Crystal  System  Functional  Remark  Result
methylated a-SiO$_2$ representing SiOCH, with surface densities of 2.8 nm⁻² for Si-CH$_3$ and 1.4 nm⁻² for OH  tricarbonyl(trimethylenemethane)ruthenium adsorbed on a full inhibitor layer of acetic acid (bound by AcOH + OH* → C2H3O2* + H2O; 0.7 per nm²), 1.45 nm² cell  transition-state theory on ωB97M-V//r2SCAN+rVV10  not checked against measurements; one patch of a glass that a learned potential made; the slab may have a lower form; with estimated vibrations  150 °C rate constant for desorption as the intact molecule, as log10(k/s⁻¹) 12.2
glassy InGaZnO$_4$  O atom (neighbours Ga at 1.84 Å (which has 3 O), Zn at 1.95 Å (5 O), Zn at 1.98 Å (5 O); 2.53 Å from the defect) at an O vacancy (charge 0; the missing O was bonded to 1 In, 1 Ga and 2 Zn; nearest metals Ga at 1.5 Å, Zn at 1.7 Å, In at 2.3 Å, Zn at 2.6 Å and Zn at 3.3 Å), 1 eV broadening, energy scale calibrated to ZnO's measured peak  r2SCAN with half a core hole  not checked against measurements; a learned potential made the glass  oxygen K-edge photoabsorption cross section at peak 1 of 4 0.85 Mb; absolute height of the 2nd of 4 peaks in the oxygen K-edge absorption spectrum 0.94 Mb; O K-edge absorption cross section at the 3rd of 4 peaks 0.88 Mb; O K-edge XAS peak cross-section (peak 4 of 4) 0.48 Mb